| crystal | system | theory | remark | binding energy at the deepest site in the host (free gas as zero, negative if bound, median across 5 cells) [eV] | ZPE-corrected solution energy at the most stable site (relative to the free gas, negative if bound, median of 5 cells) [eV] |
|---|---|---|---|---|---|
| amorphous SiO_x (x = 1.5) in a supercell of composition Si44O66 | one N2 molecule | r²SCAN+rVV10 | not checked against measurements; the glass is a bond-switching model; in some cells a lower site may be missing | -0.30 | -0.27 |